Computed values

Cr3Ir (Pm-3n), Ru substituting for Cr, 1 in 24 by r2SCAN => a-axis lattice constant 4.622 Å, average of the 14 shortest interatomic distances from the doping site 2.695 Å, volumetric strain based on volume per atom 0.707 %
InTe (R-3m, rhombohedral), isolated sheet, 2 layers by HSEsol => CBM depth below vacuum 3.97 eV